Crystal; System; Theory; Isotropic ¹⁷O hyperfine coupling a [MHz]; Axial ¹⁷O hyperfine coupling b (A∥ = a + 2b) [MHz]; Quadrupole coupling eQVzz/h of ¹⁷O [MHz]; Net spin on the atom (in its Voronoi cell) [electrons]
alpha-quartz SiO₂; complex of a C substitutional on O and interstitial F, charge 0, spin 1/2, about C1 symmetry, nucleus: O with 2 Si at 1.61 Å, 2.77 Å from the atom with the most spin; DD-PBE0 on HSE06 geometries; -6.68; -2.55; -4.93; 0.016